Task: estimate the PBE result for In3GaAs4 (indium gallium arsenide) (P-43m, #215).
Answer: density 5.270 g/cm³, mean distance to the nearest neighbour 2.581 Å, lattice constant a 6.082 Å and mean distance from In to its 4 nearest neighbours 2.670 Å

Task: estimate the r²SCAN result for Si3GeCSn (Cm, #8).
Answer: density 4.206 g/cm³, mean distance to the nearest neighbour 2.134 Å, lattice constant a 16.56 Å, lattice constant b 3.731 Å, lattice constant c 7.551 Å and β of the conventional cell 103.2 °

Q: What does PBEsol give for Sn3Ge5 (tin germanide) (P-43m, #215)?
A: The density is 5.512 g/cm³, the mean distance to the nearest neighbour is 2.555 Å, the lattice constant a is 6.006 Å and the mean distance from Ge to its nearest neighbour is 2.508 Å.

Q: What does PBE give for LaYN2 (lanthanum yttrium nitride) (P4/mmm, #123)?
A: The density is 6.320 g/cm³, the mean distance to the nearest neighbour is 2.561 Å, the mean distance from La to its 6 nearest neighbours is 2.561 Å and the mean distance from Y to its 6 nearest neighbours is 2.561 Å.

Task: estimate the PBE result for Zn2InAl2GaO8 (Cm).
Answer: density 5.316 g/cm³, mean distance to the nearest neighbour 1.944 Å, lattice constant a 17.36 Å, lattice constant b 3.214 Å, lattice constant c 5.606 Å and β of the conventional cell 96.48 °

Q: What does PBEsol give for Lu2Zr2O7 pyrochlore?
A: The density is 7.726 g/cm³, the mean distance to the nearest neighbour is 2.116 Å and the lattice constant a is 10.35 Å.

Q: What does r²SCAN give for Y2Zr2O7 (yttrium zirconium oxide) (Fd-3m, #227)?
A: The density is 5.423 g/cm³, the mean distance to the nearest neighbour is 2.135 Å, the lattice constant a is 10.50 Å and the mean distance from Y to its 8 nearest neighbours is 2.445 Å.

Task: estimate the PBEsol result for Zn4Te3Se (P-43m, #215).
Answer: density 5.672 g/cm³, mean distance to the nearest neighbour 2.534 Å, lattice constant a 5.961 Å, mean distance from Te to its 4 nearest neighbours 2.615 Å and mean distance from Se to its 4 nearest neighbours 2.485 Å